Simulation summary

unmodified HfO2(-111) in the monoclinic phase, ordered monolayer of the thiol C6HF5S (R-SH → RS* + H*, R = pentafluorophenyl, H* on a surface anion); rev-vdW-DF2 (remark: this kind of calculation missed its lab check); coverage Γ with the lowest energy per adsorbed molecule (2.29 or 3.44) 2.29 molecules/nm²
clean Cu(100), ordered monolayer of the thiol C11H24S (R-SH → RS* + ½ H2, R = undecyl); r²SCAN+rVV10 on rev-vdW-DF2 geometries (remark: this kind of calculation missed its lab check; without the metal adatoms that real thiolates bind); packing density with the lowest energy per molecule among 3.94, 4.51 and 5.26 3.94 molecules/nm²
clean Cu2O(111), ordered monolayer of the sulfonic acid C8H18O3S (R-SO3H → RSO3* + H*, R = octyl, H* on a surface anion); optB88-vdW on rev-vdW-DF2 geometries (remark: this kind of calculation missed its lab check; a non-stoichiometric surface may be more stable; at one density or more, not every molecule is bonded to the surface; at one density or more, protons moved, so the layer isn't quite the equation's product; at one density or more, includes a rearrangement of the surface); coverage Γ with the lowest energy per adsorbed molecule (3.23 or 4.84) 3.23 molecules/nm²